First-principles data

compound & space group & case & functional & result & measured \\
\hline
In2Sb2S3Se3 & R3m & +1% biaxial strain in the (0001) plane & PET-OMat-S+D3(BJ) (machine-learned potential) & volume 24.5 Å³/atom & - \\
2H-WTe2 & P63/mmc & +2.4% biaxial strain in the (0001) plane & evGW0@PBEsol & computed band gap 0.85 eV & WTe2 (1T'): band gap 0.06 eV (monolayer, film, epitaxial, approximate, spin-orbit gap, STS and ARPES) \\